compound, space group, case, method, remark, result
β-trisilicon tetranitride, -, "interstitial Ir, net spin 2 μB at charge +1 and 1 μB at charge 0", DD-r2SCAN, -, "generalised configuration coordinate offset ΔQ between the +1 and 0 charge states 8.21 amu^½ Å; max. atomic displacement, +1/0 0.57 Å"
"CF2 adsorbed on fluorinated anatase TiO2(101), with 5.2 terminal F and 5.2 bridging F per nm²", -, "coverage 0.86 per nm², intact", r2SCAN+rVV10, "at best metastable, as a reacted form is lower in r2SCAN+rVV10", "Bader charge on the adsorbate (net, positive for electron loss) 0.15 e; vacuum level shift ΔE_vac due to adsorption -0.64 eV"
bimolecular gas-phase exchange SiF4 + SiH2Cl2 → SiClF3 + SiH2ClF, -, -, transition-state theory with Eckart tunneling on PBE0-D3(BJ)//ωB97X-D3(BJ), not checked against measurements, log10 k_HPL at 100 °C (k in cm³/molecule/s) -35.4; log10 k_HPL at 200 °C (k in cm³/molecule/s) -30.8; log10 k_HPL at 300 °C (k in cm³/molecule/s) -27.9; log10 k_HPL at 400 °C (k in cm³/molecule/s) -25.7
lanthanum palladium antimonide (LaPdSb2), No. 129, r2SCAN structure, HSE06 + Boltzmann transport with a constant relaxation time, "the same calculation in r2SCAN missed its lab check on Hall coefficients for a constant mean free path; without dispersion, so weakly bound layers or chains may lie too far apart; the mean Hall coefficient's sign depends on the scattering that is assumed; so anisotropic that a polycrystal's value can lie far from the mean", "weak-field ordinary Hall coefficient at 295 K with the magnetic field along the a axis -0.516 ×10⁻¹⁰ m³/C; ordinary part of the weak-field Hall coefficient at 295 K for H//c (R_H < 0 if electron-like) 0.363 ×10⁻¹⁰ m³/C; ordinary ⟨R_H⟩ (295 K, B → 0, orientation average) -0.223 ×10⁻¹⁰ m³/C"
a-InGaZnO (In:Ga:Zn = 2:1:2), -, "O atom (bonded to 2 In and 2 Zn; 3.09 Å from the defect) at an O vacancy holding two H (charge +2; as one H on metal and a hydroxyl; the missing O was bonded to 2 In and 2 Zn; nearest metals In at 2.2 Å, In at 2.6 Å, Zn at 2.7 Å, Zn at 3.0 Å and In at 3.8 Å)", LAK on r2SCAN geometries, such values missed their lab check; a learned potential made the glass; the structure isn't a minimum in HSE06, NQCC C_Q for ¹⁷O 2.16 MHz
MgF2(110), -, "reaction Mg(hfac)* + F* → Mg vacancy + MgF(hfac)(g) at a top Mg atom (originally bonded to 5 F), 1.58 nm² cell", r2SCAN+rVV10, not checked against measurements, energy cost of releasing the etch product from the surface into the gas phase 5.98 eV
CH3C(CH2)NH2_ads → CH3C(CH2)NH_ads + H_ads on silicon-terminated NiSi2(111), -, -, RPBE//rev-vdW-DF2, -, forward activation barrier from the adsorbed reactant 0.62 eV; transition-state energy relative to the gas-phase reactant 0.27 eV
oxidation of the Si–Ge bond in the SiGe cluster model SiH2(OH)-GeH3 by H2O2 in aqueous solution, -, "3 further explicit waters, etchant at 1 mol/L, multistep oxidation", ωB97M-V/SMD//B3LYP-D4, this method missed its lab check; the change with temperature is unreliable; ωB97M-V's barriers for Ge and SiGe are far above those from measured etch rates, "free energy of activation ΔG_act (80 °C, max. rise from reactants or any prior minimum) 99.4 kJ mol⁻¹; log₁₀(k_TST/s⁻¹) per bond (80 °C, [etchant] = 1 M) -1.8"
Cu (copper), No. 225, "substitutional-interstitial Ru-C pair (Ru on the Cu site), 108-site supercell, 3.10 Å apart, sharing 3 host neighbours, C beside 6 Cu", RPBE on rescaled r2SCAN geometries, not checked against measurements; may not be converged with the k-mesh, binding energy (positive for attraction) -0.041 eV
gaseous SiFCl3, -, name: trichlorofluorosilane, binary-encounter-Bethe (BEB) theory on Hartree-Fock orbitals with an ωB97M-V threshold, not checked against measurements, electron impact energy at maximum σ_ion 78 eV
amorphous InGaZnO4, -, "Ga atom (bonded to 5 O; to 4 O without the defect; 3.57 Å from the defect) at interstitial H (charge -1; as H on metal; nearest metals Zn at 1.7 Å, Ga at 1.7 Å, Ga at 3.1 Å, In at 3.4 Å and In at 3.4 Å)", HSE06 on r2SCAN geometries, such values missed their lab check; a learned potential made the glass; usually not the lowest form at this charge; includes a lasting rearrangement of the glass, C_Q(⁷¹Ga) -15.6 MHz
electron-impact ion-pair formation from gas-phase AlF2I giving AlF2⁺ and I⁻, -, -, r2SCAN-D4//ωB97X-D3(BJ), not checked against measurements, thermodynamic threshold energy at 0 K 9.20 eV